HSE06 ΔSCF on r2SCAN+rVV10 geometries predicts that a surface Zr atom (bonded to 6 O, and to Cl of the adsorbate; 1.5 Å below the adsorbate-free surface's top heavy atom) beside intact adsorbed SiH2Cl2 on hydroxyl-covered monoclinic ZrO2(-111) with a bridging OH density of 4.5 × 10¹⁴ cm⁻² (coverage 0.75 per nm²) (remark: its lab check passed, but had no case like this; at best metastable, as a reacted form is lower; a bond of the surface opens; less sure for a transition metal in a compound) has a Zr 3d5/2 binding energy shift relative to the substrate peak of 0.13 eV.

PBEsol ΔSCF on r2SCAN+rVV10 geometries predicts that a Zr atom (bonded to 4 Cl, and to 2 N of the surface) of intact adsorbed ZrCl4 on β-Si3N4(10-10) surface with 4.5 NH2 and 4.5 NH groups per nm² (coverage 0.76 per nm²) (remark: not checked against measurements; less sure for a transition metal in a compound) has a shift in Zr 3d5/2 core ionisation energy relative to zirconium attached to 4 Cl in ZrCl4 gas of -3.14 eV.

PBEsol ΔSCF on r2SCAN+rVV10 geometries predicts that a Zr atom (in C12H29O4Zr; bonded to 4 O, and to 2 O of the surface) of reacted Zr(OiPr)4 (turned into C12H29O4Zr (with H from the slab, on O)) on α-cristobalite SiO2(101) slab with single (Q3) silanols at a coverage of 4.9 nm⁻² (coverage 0.61 per nm²) (remark: not checked against measurements; other products may be lower; less sure for a transition metal in a compound) has a core-level Zr 3d5/2 binding-energy shift (relative to Zr bonded to 4 O in gaseous Zr(OiPr)4) of 0.03 eV.